crystal, symmetry, case, theory, result
Ga4Te2SeS, "Pm, no. 6", -, PBE, E_f -0.40 eV atom⁻¹
CoAgAl2, "P4/mmm, no. 123", -3.6% biaxial strain in the (001) plane, LDA, atomic volume 13.0 Å³/atom